Simulation summary

HSE06 gives Ag2SeO4 (Fddd) a calculated bandgap of 2.39 eV. HSE06 predicts that Li2HgGeO4 (Pmn21) has a calculated bandgap of 2.81 eV. an optimally tuned hybrid with spin-orbit coupling predicts that Sr8Hf3Ge5O24 (I41/a) has a calculated bandgap of 6.12 eV. HSE06 gives Ga3AsS3 (Pmn21) a calculated bandgap of 2.53 eV. HSE06 gives Sc2CI2 (P-3m1) a calculated bandgap of 0.74 eV. HSE06 predicts that Li4Ho3ScTe8 (P3m1) (remark: 4f levels left out) has a calculated bandgap of 1.78 eV. r2SCAN+rVV10 gives MoSi6PSe8S8 (P1) a calculated bandgap of 0.71 eV. HSE06 predicts that CsSr6N12 (I4/mmm) has a calculated bandgap of 0.00 eV. HSE06 predicts that SnWO4 (Pbcn) has a calculated bandgap of 3.35 eV. As measured, SnWO4 (β (cubic), P213) has a band gap of 2.7 eV (direct, approximate). HSE06 predicts that Mg8Al11Sn8As27 (I-4) has a calculated bandgap of 0.76 eV. HSE06 predicts that Al7BN8 (Cm) has a calculated bandgap of 5.08 eV. r²SCAN predicts that MgSnI4 (P2/m) has a calculated bandgap of 2.49 eV.